Calculated properties

θ-CuGa$_2$ (J ∥ [1-10] on (110), single crystal, Fuchs-Sondheimer-type diffuse surfaces with p = 0) was studied in r2SCAN + a Boltzmann size-effect model (remark: not checked against measurements; its bulk resistivity comes from a calculation that missed its lab check), where its resistivity of a 5 nm wide square wire at 295 K equals 25.7 micro-ohm cm, its resistivity of a 10 nm wide square wire at 295 K equals 15.8 micro-ohm cm and its resistivity of a 20 nm wide square wire at 295 K equals 10.8 micro-ohm cm.
An O atom (bonded to 1 In, 1 Ga and 1 Zn; 2.42 Å from the defect) at an O vacancy holding two H (charge +2; as one H on metal and a hydroxyl; the missing O was bonded to 2 In, 1 Ga and 1 Zn; nearest metals Zn at 2.0 Å, Ga at 2.1 Å, In at 2.6 Å, In at 2.7 Å and Ga at 3.3 Å) in reduced-density amorphous InGaZnO$_4$ (ρ = 4.75 g cm⁻³) was studied in r²SCAN (remark: such values missed their lab check; a learned potential made the glass), where its oxygen-17 quadrupolar coupling C_Q equals 4.70 MHz and its η (EFG) equals 0.13.
the Si-Ge oxidation reaction of SiH(GeH$_3$)(SiH$_3$)-GeH$_3$ (a molecular model of SiGe) with aqueous peroxyacetic acid (+3 explicit H2O, 1 M etchant, 1-step oxidation) was studied in PBE0-D3(BJ)/SMD//B3LYP-D4 (remark: this method missed its lab check), where its G(reactant complex) − G(separated reactants) at 25 °C equals 21.4 kJ/mol, its Gibbs energy of the transition state relative to the separated reactants (Si-O forms, Ge-O forms, Si-Ge breaks, O-O breaks and H transfer, 25 °C) equals 108.4 kJ/mol and its Gibbs energy ΔG of the post-reactive complex relative to the reactants at infinite separation (25 °C) equals -369.7 kJ/mol.
the gas-phase dissociative ionization e⁻ + In(SiH3)3 → In(SiH3)2⁺ + SiH3 + 2 e⁻ was studied in B2GP-PLYP-D3(BJ)//ωB97X-D3(BJ) (remark: not checked against measurements), where its thermochemical threshold at 0 K equals 8.53 eV.